First-principles data

Compound, Symmetry, System, Theory, Volume [Å³/atom]
C1 Si6 Sn1, P-42m, +1.2% biaxial strain in the (001) plane, BLYP, 20
Na2 P1 Se4 Tl1, I-42m, at 2 GPa, r2SCAN+SOC, 26